DFT results

K2CuTaS4 (#5) was studied in an optimally tuned hybrid (PBE-based, with a spin-orbit correction), where its calculated difference between the minimum direct gap and the fundamental gap with the optimally tuned hybrid functional equals 0.18 eV.
Within an optimally tuned hybrid (PBE-based, with a spin-orbit correction), SrCa(CO3)2 (#148) is found to have a calculated difference between the minimum direct gap and the fundamental gap with the optimally tuned hybrid functional of 0.18 eV.